DFT results

r2SCAN run on a-InGaZnO4 at a low density of 5.24 g/cm³, O atom (bonded to 1 Ga and 2 Zn at 1.86 to 1.95 Å), pristine, quenched model 2 (remark: such values missed their lab check; a learned potential made the glass) finished: C_Q (e²qQ/h) of ¹⁷O = -3.35 MHz, EFG asymmetry parameter η = 0.81